compound	space group	case	theory	remark	result
wet-etch step in which H3PO4 in water breaks the Si-O bond of the SiO2 cluster model Si(OSiH3)F2-OSiH3	-	no further explicit waters, etchant at 1 mol/L, associative path	B3LYP-D4/C-PCM	this method missed its lab check	Gibbs energy rise at 25 °C (between the two points that set ωB97M-V's barrier) 66.1 kJ/mol
silicon dangling bond back-bonded to three carbon atoms near the interface of SiO2 with the (11-20) face of 4H-SiC	-	0.8 Å into the 4H-SiC from interface 1, total charge 0, reaction: Si-H + H′2 → Si-H′ + HH′	r2SCAN + transition-state theory with a kT/h prefactor	one path at one site in one model; an end point may not be fully relaxed; the path dips below its end; the products have a lower arrangement; the same calculation in HSE06 missed its lab check	log10 of the zero-point-corrected reverse rate per second (at 125 °C) -19.0; log10 of the zero-point-corrected reverse rate per second (at 400 °C) -5.7
amorphous gallium zinc oxide with an atomic Ga:Zn ratio of 1:5	-	O atom (neighbours Zn at 1.90 Å (which has 3 O), Zn at 1.93 Å (3 O), Zn at 1.95 Å (5 O), Zn at 2.04 Å (5 O)), defect-free, quenched sample 2, 1 eV broadening, energy scale calibrated to ZnO's measured peak	r2SCAN with a full core hole	such values missed their lab check; a learned potential made the glass	onset of the O K-edge absorption (where the cross-section reaches 0.25 Mb) 532.04 eV; centroid of the O K-edge absorption (over 528 to 548 eV) 538.74 eV; peak energy of the O K-edge absorption (1st of 4 peaks) 533.2 eV; peak energy of the O K-edge absorption (2nd of 4 peaks) 536.4 eV; peak energy of the O K-edge absorption (3rd of 4 peaks) 541.5 eV; peak energy of the O K-edge absorption (4th of 4 peaks) 545.5 eV
amorphous indium gallium zinc oxide with an atomic ratio of In:Ga:Zn = 2:1:3	-	In atom (bonded to 5 O; 3.26 Å from the defect) at interstitial H (charge -1; as a hydroxyl; nearest metals Zn at 2.4 Å, Ga at 2.4 Å, In at 2.6 Å, In at 2.8 Å and Zn at 3.0 Å)	HSE06 on r2SCAN geometries	such values missed their lab check, which had only other elements; a learned potential made the glass; metals trap two of the electrons, and in HSE06 such forms are almost never as stable as charge +1	quadrupole coupling C_Q of ¹¹⁵In 324 MHz
A-lanthanum sesquioxide	-	Al_La-Y_La pair, charge -1, spin 1/2, about Cs symmetry, nucleus: O with 1 Y at 2.20 Å and 3 La at 2.34 to 2.43 Å, 2.2 Å from the atom with the most spin, mean of 2 alike	DD-PBE0 on HSE06 geometries	-	isotropic ¹⁷O hyperfine coupling a -3.37 MHz; axial ¹⁷O hyperfine coupling b (A∥ = a + 2b) -4.32 MHz; quadrupole coupling eQVzz/h of ¹⁷O 0.79 MHz; net spin on the atom (in its Voronoi cell) 0.072 electrons
Y-doped polar orthorhombic HfO2 (Pca2₁) with Y on 6.25% of cation sites and charge-compensating vacancies on 1.56% of O sites	-	(111) film at +1% biaxial strain, one quasi-random Hf30Y2O63 cell, uniform polarization reversal through the tetragonal structure	r2SCAN+rVV10	the tetragonal structure is distorted	volume per cation site (at the transition state) 33.69 Å³; computed band gap (at the transition state) 4.3 eV
Ge (germanium)	-	C_Ge-N_Ge pair, net spin 1 μB at charge -2 and 0 μB at charge -3	r2SCAN + one-dimensional multiphonon theory with HSE06 coupling	it has rearranged away from the named sites; one charge is never the lowest (negative U); depends on the cell's size; one charge would lose its carrier to a band; such values missed their lab check badly, and real capture can be far faster	direct multiphonon capture cross-section at 300 K (electron capture at charge -2) 1.5e-18 cm²
amorphous indium gallium zinc oxide with an atomic ratio of In:Ga:Zn = 3:2:1	-	H atom (neighbours In at 1.80 Å (which has 5 O); nearest O at 2.49 and 2.54 Å) at interstitial H (charge -1; as H on metal; nearest metals In at 1.8 Å, Ga at 2.4 Å, Ga at 2.9 Å, In at 2.9 Å and Zn at 3.0 Å)	HSE06 on r2SCAN geometries	such values missed their lab check, which had only other elements; a learned potential made the glass; usually not the lowest form at this charge	quadrupole coupling C_Q of ²H 0.045 MHz; field-gradient asymmetry η 0.27
F⁻ attack on a WO2(OH)-OWO2OH cluster representing WO3 with W–O bond rupture in aqueous medium	-	no further explicit waters, etchant at 1 mol/L, a path on which the metal first binds the new group	PBE0-D3(BJ)/SMD//B3LYP-D4	this method missed its lab check; the change with temperature is unreliable; the metal has fewer neighbors than in many solids, so may react far more easily than its film; the metal may hold too few waters; with so few waters the barrier may be far off; ωB97M-V's barriers on metals are below measured ones; forms with a further bridge, which can be much lower, were left out	log10 of the Eyring rate per bond in s⁻¹ (80 °C, 1 mol/L of etchant) 9.0
the gas-phase reaction MoO2Br2 + SiF(OSiH3)3 → MoO2BrF + SiBr(OSiH3)3	-	second reactant: a molecular model of a fluoride; surface modeled: silica	ωB97X-D3(BJ)	-	reaction entropy at 298 K and 1 bar 11.9 J/(mol K)
beta-gallium sesquioxide	C2/m, no. 12	P_O defect, charge -1, at a 3-fold site of O, Cs symmetry	PBEsol at r2SCAN's lattice	-	mean distance from P to 3 Ga neighbours (for the defect's P) 2.243 Å
clean Al(111) surface	-	band of the antisymmetric deformation of CH3 bonded to N (4 modes per cell) at the reacting site after the step SiMe3(NMe2) → SiMe3* + NMe2*, 1.1 nm² cell	rev-vdW-DF2	not checked against measurements; the product may have lower forms	infrared intensity (per cell, field normal to the surface) 2.8 km/mol
pristine MgO (100) facet	-	Si atom (in a molecule with no bond to the surface; bonded to N and 3 C; one of 2 alike) of intact adsorbed SiMe3(NHSiMe3), coverage 0.71 per nm²	r2SCAN+rVV10	-	bond length Si-N 1.74 Å; bond length Si-C 1.87 Å; height above the adsorbate-free surface's top heavy atom 4.1 Å
amorphous indium zinc oxide with an atomic In:Zn ratio of 1:3	-	O atom (bonded to 1 In and 3 Zn at 1.96 to 2.30 Å), defect-free, quenched sample 5	LAK on r2SCAN geometries	such values missed their lab check; a learned potential made the glass	quadrupole coupling C_Q of ¹⁷O 2.32 MHz
amorphous SiOCN with 11% H (modelled as Si40O40N18C10H14)	-	reaction Si-C + H2S → Si-SH + H-C of one molecule with one Si-C bond, at one 2.03 Å bond picked for a low transition state, with the attacked Si bonded to 1 O, 1 N and 2 C, and the leaving C to 4 Si at angles of 99°, 115° and 116° to the bond	r2SCAN on r2SCAN+rVV10 geometries	not checked against measurements; the glass is a bond-switching model	energy of the molecule beside the bond before it reacts (relative to the free gas and the empty glass) -0.25 eV
clean Rh(111) surface	-	surface Rh atom (bonded to 9 Rh, and to O of the adsorbate; level with the adsorbate-free surface's top heavy atom; one of 3 alike) beside the adsorbed product of the step Cu(acac)2 → Cu(acac)* + acac*, coverage 1.01 per nm²	PBEsol ΔSCF on r2SCAN+rVV10 geometries	its lab check passed, but had no case like this; the product may have lower forms	core-level Rh 3d5/2 binding energy (from the Fermi level, calibrated to one measured line) 307.04 eV; core-level Rh 3d5/2 binding-energy shift (relative to the substrate's own line) -0.18 eV
amorphous In-Ga oxide (In:Ga = 2:1)	-	O atom (bonded to 3 In and 1 Ga at 1.92 to 2.40 Å), defect-free, quenched sample 6	LAK on r2SCAN geometries	such values missed their lab check; a learned potential made the glass	quadrupole coupling C_Q of ¹⁷O 2.00 MHz
trivalent Si center back-bonded to two Si atoms and one O atom near the Si(001)/Al2O3 interface	-	0.6 Å into the Si from interface 2, the lower (001) face of Si against Al2O3, total charge 0, reaction: Si-H → H in one of that atom's back bonds	r2SCAN meta-GGA	one path at one site in one model; the same calculation in HSE06 missed its lab check	forward barrier 2.01 eV; reverse barrier 0.04 eV; reaction energy (final less initial state) 1.96 eV
Nb (columbium)	Im-3m, no. 229	in shear on (112) along [11-1], other stresses relaxed	r2SCAN meta-GGA	the structure may change to another form before the highest stress; past the first instability in r2SCAN	strain normal to the plane (at 31.5% shear strain) 6.7 %; strain normal to the plane (at 35% shear strain) 7.2 %; strain normal to the plane (at 38.5% shear strain) 7.6 %; strain normal to the plane (at 42% shear strain) 7.9 %; strain normal to the plane (at 43.8% shear strain) 8.0 %; strain normal to the plane (at 45.5% shear strain) 2.5 %
clean Si(001)-2x1, As top layer	-	neutral Sn atom on Si's site, 2.36 nm² cell	ωB97M-V//r2SCAN+rVV10	r2SCAN+rVV10 missed its lab check; includes a rearrangement of the surface	segregation energy from the ninth atomic layer to the third atomic layer (under a dimer row) (negative if favourable) 0.35 eV
a-Al2O3-coated a-InGaZnO4	-	added Sn atom (bonded to 6 O at 2.01 to 2.14 Å; 3.0 Å into the amorphous InGaZnO4 from the interface) at Sn on Ga's site with added F (charge 0; 2.8 Å into the amorphous InGaZnO4 from the interface) in a stack	HSE06 hybrid DFT	one small model of the interface; includes a wider rearrangement of the stack	intrinsic-atomic-orbital (IAO) charge of Sn (ground state) 1.73 e
alpha-Al2O3	R-3c	La on Al's site next to interstitial O, charge -1, spin 1/2, about C1 symmetry, nucleus: O with 3 Al at 1.79 to 1.86 Å and 1 La at 2.55 Å, 2.13 Å from the atom with the most spin	HSE06 hybrid DFT	this charge is never the stable one	isotropic ¹⁷O hyperfine coupling a -24.3 MHz; axial ¹⁷O hyperfine coupling b (A∥ = a + 2b) -9.39 MHz; quadrupole coupling eQVzz/h of ¹⁷O 2.96 MHz; field-gradient asymmetry η 0.65; net spin on the atom (in its Voronoi cell) 0.050 electrons; net s spin on the atom (in its PAW sphere) 0.003 electrons
oxygen interstitial close to the amorphous Al2O3/amorphous InGaZn4O7 interface	-	5.1 Å into the amorphous Al2O3 from interface 1, bonded to 3 Al at charge 0, bonded to 3 Al at charge -2	HSE06 hybrid DFT	one site in one model; the defect moves or rebonds away from this site; not converged with the cell's size; this method missed its lab check	transition level above valence band of amorphous InGaZn4O7 (-1/-2) 1.95 eV; transition level below conduction band of amorphous InGaZn4O7 (-1/-2) 0.52 eV; transition level above valence band of amorphous Al2O3 (-1/-2) 2.09 eV; transition level below conduction band of amorphous Al2O3 (-1/-2) 3.34 eV
regular Ga atom (as a self-trapping site) near the interface of amorphous Al2O3 on amorphous InGa3Zn2O8	-	4.1 Å into the amorphous InGa3Zn2O8 from interface 1, at a site bonded to 4 O	TASK	one site in one model; shallow levels aren't counted	stable charge across the gap of amorphous InGa3Zn2O8 0.00 e
Aurivillius-phase strontium bismuth tantalum oxide	Cmc2_1, no. 36	Mo_Ta defect	r2SCAN meta-GGA	-	Bader charge of the Mo atom (defect charge +1) 2.89 e; Bader charge of the Mo atom (defect charge 0) 2.66 e; Bader charge of the Mo atom (defect charge -1) 2.48 e
a-Si:H with 10 at.% H (H12Si108 model)	-	one CH4 molecule, at one cell's bottleneck, in a ring of 10 Si atoms, centred 2.05 Å from the nearest atom of the undisturbed glass, closest contact H to Si 1.78 Å, at the transition state	r2SCAN+rVV10	a learned potential made the glass; bonds of the glass change; a lower path may be missing	Bader charge of the molecule -0.24 e; longest bond length in the molecule 1.109 Å; largest displacement of an atom of the glass 1.48 Å; strain energy of the glass 1.58 eV; strain energy that stays once the gas is removed 0.23 eV
cubic strontium titanium trioxide	-	Ca_Ti defect	HSE06 hybrid DFT	the host's gap is unsure	transition level above valence band (0/-2) 0.77 eV; transition level below conduction band (0/-2) 2.56 eV
ZnInGaO4 (IGZO)	R3m, no. 160	Ca_Ga defect, ordered model, charge -1, no free-carrier scattering, 1e20 defects/cm³	PBEsol (partly with r2SCAN force constants) + T-matrix and Boltzmann transport	the same calculation in r2SCAN missed its lab check on dopants that give free carriers; the defect's scattering is probably a little low; the real, disordered material conducts heat much less well	mean phonon-defect scattering rate from the force-constant change alone (2 THz) 11 ns⁻¹
wurtzite AlN	P63mc	O on N's site next to Zr on Al's site, in its lowest form at each charge	HSE06 hybrid DFT	the spin is unsure; not checked against measurements	relaxation volume (charge 0) 8.9 Å³; slope of the formation energy with tensile biaxial strain in the (001) plane (charge 0) -260 meV/%; slope of the formation energy with tensile strain under uniaxial stress along [100] (charge 0, minimum over orientations) -111 meV/%; slope of the formation energy with tensile strain under uniaxial stress along [100] (charge 0, maximum over orientations) -54 meV/%
bare Ta(110)	-	ordered monolayer of the alcohol C10H5F17O (R-OH → RO* + ½ H2, R = 1H,1H,2H,2H-perfluorodecyl), 3.26 molecules per nm², 1 per cell	BEEF-vdW on rev-vdW-DF2 geometries	not checked against measurements	reaction energy per molecule (from the uncoated surface and the gas, negative if favourable) -2.90 eV; work function of the uncoated surface 5.00 eV
HfO2 on (001) silicon	-	Si atom (bonded to 1 O at 1.60 Å, 1 F at 1.67 Å and 2 Si at 2.33 to 2.36 Å; bonded to the added F; 0.5 Å into the Si from the interface) at an O vacancy with added F (charge +1; 0.5 Å into the amorphous HfO2 from the interface) in a stack	HSE06 ΔSCF	atoms' shifts narrowly missed their lab check; one small model of the interface; the frozen core made Si's shifts 12% too large in test molecules	core-level Si 2p binding-energy shift (relative to the same atom without the defect) 0.29 eV
single Pt atom on suspended 1H-MoS2 monolayer with a nearest opposite-face pair of S vacancies at 4% biaxial tension	-	-	rev-vdW-DF2 on r2SCAN+rVV10 geometries	the same calculation in r2SCAN+rVV10 missed its lab check; may not be converged	energy relative to the free atom (at the transition state for passing through) -5.26 eV; energy relative to an adatom on the pristine sheet (at the transition state for passing through) -1.89 eV